Simulation summary

With DFT (r2SCAN), we obtain for interstitial iodine diffusion in cubic AlIr [Pm-3m] (highest-lying saddle configuration for diffusion in 3D, iodine neighboured by 3 Al and 5 Ir, host aluminum dislodged from lattice sites) (remark: the real crystal is probably full of vacancies, unlike this ideal one) a Bader charge of I of -0.47 e and a Bader volume of I of 18.9 Å³.

Calculations on interstitial rhodium diffusion in cubic Ta [Im-3m] with RPBE on r2SCAN geometries (remark: not checked against measurements) yield a solution energy at the highest saddle (against bulk Rh) of 2.72 eV.

With DFT (r2SCAN), we obtain for interstitial Os in Mo2N [I41/amd] (remark: not checked against measurements; the host's order may not be its lowest; the perfect host can distort, which makes this less sure; the ideal crystal is unstable in this method; a lower, disordered structure isn't counted) a solution energy (against bulk Os) of 6.20 eV.

Calculations on CoCp2 adsorbed on amorphous HfO2 with 6.7 F per nm² (coverage 0.84 per nm², intact) with r2SCAN+rVV10 (remark: one small patch, and a learned potential made the glass; the surface is metastable, as it has a lower form) yield a shortest bond from adsorbate C to surface Hf of 2.76 Å, a largest change in Co-C bond length on adsorption of 0.110 Å and a largest change in C-C bond length on adsorption of -0.039 Å.

With r2SCAN molecular dynamics, we obtain for a lattice Mo atom given an initial recoil energy in MoS$_2$ (2H, 6-fold S-coordinated, 150 atoms at 0 K, r2SCAN+rVV10 cell, knock-on direction ~3° off [10-10], 65° off a bond direction, 1.4 Å miss distance to the Mo atom 2.8 Å downstream) a farthest excursion of the struck atom (after a recoil of 29.7 eV) of 2.68 Å, a farthest excursion of the struck atom (after a recoil of 35.7 eV) of 2.95 Å, a farthest excursion of the struck atom (after a recoil of 42.8 eV) of 3.61 Å, a farthest excursion of the struck atom (after a recoil of 46.9 eV) of 3.80 Å and a farthest excursion of the struck atom (after a recoil of 51.4 eV) of 4.94 Å.

Calculations on one Mn atom on free-standing pristine monolayer h-BN, at 2% biaxial tension with rev-vdW-DF2 on r2SCAN+rVV10 geometries (remark: not checked against measurements) yield a barrier to pass through the sheet from where it lands of 5.54 eV.

With r2SCAN on HSE06 geometries, we obtain for the $\mathrm{Si_{Zn}}$–$\mathrm{Ag_{Zn}}$ center in wurtzite ZnO (charge +2, spin 1/2, about C1 symmetry, nucleus: Si with 4 O at 1.63 to 1.67 Å, part of the defect, 3.59 Å from the atom with the most spin) a net spin on the atom (in its Voronoi cell) of 0.000 electrons.

Calculations on the metal with the most spin at an O vacancy holding one H (charge 0; with one electron trapped on metals) in amorphous InGaZnO4 of low density (5.53 g/cm³) with LAK on r2SCAN geometries (remark: not checked against measurements; a learned potential made the glass; the isotropic part lacks core polarization; such forms are almost never the stable ones; most sites may ionize in a larger cell; some sites aren't minima in HSE06) yield an isotropic ¹¹⁵In hyperfine coupling (mean over the 3 sites where it's bonded to 4 O and 1 H) of 4370 MHz and an isotropic ¹¹⁵In hyperfine coupling (mean over the 3 sites where it's bonded to 5 O) of 3717 MHz.

With hybrid DFT (HSE06), we obtain for $\mathrm{Rh_{Ga}}$ in zinc-blende GaAs (lowest formation energy configuration for each q) (remark: the spin is unsure) a transition level above the valence band top at a hydrostatic volume change of -1.5% (0/-1) of 0.658 eV, a transition level above the valence band top at a hydrostatic volume change of +1.5% (0/-1) of 0.628 eV, a transition level above the valence band top at -2% biaxial strain in the (001) plane in the most favourable orientation (0/-1) of 0.657 eV, a transition level above the valence band top at +2% biaxial strain in the (001) plane in the most favourable orientation (0/-1) of 0.607 eV, a transition level above the valence band top at -1% strain under uniaxial stress along [110] in the most favourable orientation (0/-1) of 0.628 eV and a transition level above the valence band top at +1% strain under uniaxial stress along [110] in the most favourable orientation (0/-1) of 0.635 eV.

Calculations on hydrogen interstitial (H_i) in amorphous In-Mg oxide with In:Mg = 5:1 (number of atoms: 145, sample index: 1) with HISS + transition-state theory with r2SCAN prefactors (remark: a learned potential made the glass; the activation energy is too high, to judge by measurements on In-Ga-Zn oxides) yield a log10 of the defect's diffusivity in cm²/s (charge +1, at 100 °C) of -19.9, a log10 of the defect's diffusivity in cm²/s (charge +1, at 200 °C) of -16.0, a log10 of the defect's diffusivity in cm²/s (charge +1, at 300 °C) of -13.5 and a log10 of the defect's diffusivity in cm²/s (charge +1, at 400 °C) of -11.8.

Calculations on O-doped GaSb (F-43m, 2.7×10²⁰ cm⁻³, 1.56% of Sb sites substituted) (q = 0 dopants in a periodic supercell, undoped-host r2SCAN+rVV10 lattice parameters, 3m site symmetry, scalar-relativistic) with TASK on r2SCAN geometries (remark: not checked against measurements; another form is close in energy, and other methods may prefer it; one dopant per cell can't show mixed charge states) yield a number of free carriers per dopant in the host's bands of 0.00.

Calculations on the $\mathrm{Zr_{Al}}$–$\mathrm{O_{N}}$ center in wurtzite AlN (charge +1, spin 1/2, about Cs symmetry, nucleus: Al with 4 N at 1.88 to 1.90 Å, 3.28 Å from the atom with the most spin, mean of 2 alike) with hybrid DFT (HSE06) (remark: the isotropic part lacks core polarization) yield a principal ²⁷Al hyperfine value (smallest in size) of 2.60 MHz, a principal ²⁷Al hyperfine value (middle in size) of 3.53 MHz and a principal ²⁷Al hyperfine value (largest in size) of 5.32 MHz.

Calculations on an In atom (bonded to 5 O; 3.46 Å from the defect) at interstitial H (charge -1; as a hydroxyl; nearest metals In at 2.4 Å, In at 2.7 Å, In at 2.8 Å, In at 2.8 Å and Zn at 3.2 Å) in a-InZnO (In:Zn = 5:1) with HSE06 on r2SCAN geometries (remark: such values missed their lab check, which had only other elements; a learned potential made the glass; it may ionize in a larger cell; metals trap two of the electrons, and in HSE06 such forms are almost never as stable as charge +1; includes a lasting rearrangement of the glass; the sign means little, as η is near 1) yield a quadrupole coupling C_Q of ¹¹⁵In of -112 MHz.

Calculations on the reaction Ga(hfac)* + F* + Hhfac(g) → Ga(hfac)2* + HF(g) at a top Ga atom (originally bonded to 3 N and 3 F) on GaN(0001) with 0.75 ML F (relative to top-layer Ga) (1.40 nm² surface cell) with HSE06-D3(BJ)//r2SCAN+rVV10 (remark: not checked against measurements; a state may be metastable; crowded by its periodic images; the polar slab has an unscreened field) yield a reaction energy of the ligand's uptake of 1.99 eV.

With ωB97M-V/C-PCM//B3LYP-D4, we obtain for the wet-chemical oxidation of the Si-C bond of the low-k organosilicate model cluster Si(OH)$_2$F-CH$_3$ by H$_2$O$_2$ with F⁻ in water (microsolvated by 3 additional waters, 1 M etchant with its components preassociated, oxidation via a stepwise route) (remark: this method missed its lab check; probably too high, as this functional overestimates saddles with a long O-O bond) a Gibbs energy of the second transition state relative to the separated reactants (C-O forms, Si-C breaks, O-O breaks and H transfer, 25 °C) of 141.0 kJ/mol.

Calculations on the $\mathrm{V_{O}}$–$\mathrm{Ge_{Y}}$ center in bixbyite Y$_2$O$_3$ (charge -2, spin 1/2, on the Y site with 6 O at a mean 2.28 Å, about C1 symmetry, nucleus: O with 3 Y at 2.11 to 2.19 Å, 3.3 Å from the atom with the most spin) with DD-PBE0 on HSE06 geometries yield an isotropic ¹⁷O hyperfine coupling a of -10.3 MHz, an axial ¹⁷O hyperfine coupling b (A∥ = a + 2b) of -2.68 MHz, a quadrupole coupling eQVzz/h of ¹⁷O of 1.10 MHz and a net spin on the atom (in its Voronoi cell) of 0.025 electrons.